Simulation summary

PBEsol ΔSCF on r²SCAN+rVV10 geometries predicts that a surface Ti atom (bonded to 7 Si, and to O of the adsorbate; 0.1 Å above the adsorbate-free surface's top heavy atom) beside intact adsorbed SiMe3(OMe) on bare C54-TiSi2(001) (coverage 0.64 per nm²) (remark: its lab check passed, but had no case like this; the thin slab distorts; the surface is metastable, as it has a lower form; its calibration, in a metal, may not carry over; at best metastable, as a reacted form is lower; a bond of the surface opens) has a core-level Ti 2p3/2 binding energy (from the Fermi level, calibrated to one measured line) of 454.05 eV.

LAK ΔSCF on r²SCAN geometries gives an added Ti atom (bonded to 4 O at 1.85 to 2.02 Å and 1 N at 2.05 Å; 2.1 Å into the amorphous SiO2 from the electrode's outer plane) at Ti on Si's site (2.1 Å into the amorphous SiO2 from the electrode's outer plane) in a stack of TiN(001)/a-SiO₂/TiN(001) (+1.7 O/nm²) (remark: atoms' shifts narrowly missed their lab check; one small model of the interface; a final state screened by an electron from the metal, up to 1 eV under the poorly screened one) a core-level Ti 2p3/2 binding energy (from the Fermi level, calibrated to one measured line) of 455.91 eV and a core-level Ti 2p binding-energy shift (relative to the mean line inside the electrode without the defect) of 0.94 eV.

r²SCAN ΔSCF on r²SCAN+rVV10 geometries predicts that a surface Ti atom (bonded to 2 H and 9 Ti, and to Si of the adsorbate; 0.2 Å above the adsorbate-free surface's top heavy atom) beside the adsorbed product of the step SiH4 → SiH3* + H* on bare Ti(0001) surface (coverage = 0.84/nm2) (remark: its lab check passed, but had no case like this; the product may have lower forms) has a core-level Ti 2p3/2 binding energy (from the Fermi level, calibrated to one measured line) of 453.72 eV, a core-level Ti 2p3/2 binding-energy shift (relative to the substrate's own line) of -0.01 eV, an initial-state part of the Ti 2p3/2 shift (relative to the substrate's own line) of 0.10 eV and a final-state (screening) part of the Ti 2p3/2 shift (relative to the substrate's own line) of -0.11 eV.

HSE06 ΔSCF on r²SCAN+rVV10 geometries predicts that a surface Ti atom (bonded to 5 O, and to O of the adsorbate; 2.5 Å below the adsorbate-free surface's top heavy atom) beside intact adsorbed EtOH on chlorinated rutile TiO2(110), with 2.6 terminal Cl and 2.6 bridging Cl per nm² (coverage = 0.87/nm2) (remark: its lab check passed, but had no case like this; its calibration, in a metal, may not carry over; less sure, as electrons probably drifted into a level that the hole pulls down; less sure for a transition metal in a compound) has a core-level Ti 2p3/2 binding energy (from the vacuum level of the adsorbate-free surface, calibrated to one measured line) of 464.85 eV.

r²SCAN ΔSCF on r²SCAN+rVV10 geometries predicts that a surface Ti atom (bonded to 5 N, and to N of the adsorbate; 0.1 Å below the adsorbate-free surface's top heavy atom; one of 2 alike) beside the adsorbed product of the step SiH2(NEt2)2 → SiH2(NEt2)* + NEt2* on bare TiN(100) (coverage 0.86 per nm²) (remark: its lab check passed, but had no case like this; the program warned about the relaxation's electronic state; its calibration, in a metal, may not carry over; the product may have lower forms) has a core-level Ti 2p3/2 binding energy (from the Fermi level, calibrated to one measured line) of 454.78 eV.

HSE06 ΔSCF on r²SCAN+rVV10 geometries predicts that a Ti atom (in C6H15O3Ti; bonded to 3 O, and to 2 O of the surface) of the adsorbed product of the step O-Ti(OiPr)3* + H2O → O-Ti(OH)(OiPr)2* + iPrOH (earlier: Ti(OiPr)4 binds at O-H and loses OiPr as iPrOH) on amorphous InGaZnO₄ with 6.9 OH groups/nm² (coverage = 0.86/nm2) (remark: its lab check passed, but had no case like this; one small patch, and a learned potential made the glass; the surface is metastable, as it has a lower form; its calibration, in a metal, may not carry over; the product may have lower forms; less sure for a transition metal in a compound) has a core-level Ti 2p3/2 binding energy (from the vacuum level of the adsorbate-free surface, calibrated to one measured line) of 462.47 eV.

r²SCAN ΔSCF predicts that a Ti atom (bonded to 3 O at 1.82 to 2.17 Å and 2 N at 2.09 to 2.21 Å; bonded to the added O; 1.0 Å outside the electrode's outer plane) at interstitial O (1.8 Å into the amorphous Ta2O5 from the electrode's outer plane) in a stack of TiN(001)/a-Ta₂O₅/TiN(001) (+5.2 O/nm²) (remark: atoms' shifts narrowly missed their lab check; one small model of the interface; includes a wider rearrangement of the stack) has a core-level Ti 2p3/2 binding energy (from the Fermi level, calibrated to one measured line) of 456.49 eV and a core-level Ti 2p binding-energy shift (relative to the mean line inside the electrode without the defect) of 1.44 eV.